Task: estimate the HSE result for the (11-20) surface of RuTlF6 (space group R-3m) (3.9 Å film).
Answer: highest spin magnetic moment among all atomic sites 1.896 μB